crystal & symmetry & functional & result \\
\hline
gamma-Mg$_2$GeO$_4$ & - & r2SCAN & high-frequency dielectric constant ε$_∞$ (r2SCAN) 3.17 \\
tetragonal Sr$_2$CaMgSn$_2$ & P4$_2$/nmc & r²SCAN+rVV10 & V/N 33 Å3/atom \\
orthorhombic BaPtBiAs & Cmcm & PBEsol with the coupling to phonons & linear specific heat coefficient 5.40 mJ/(mol K²) \\
tetragonal LaCoGeSi$_2$ & I4mm & r2SCAN & intrinsic resistivity at 300 K 34 μΩ·cm \\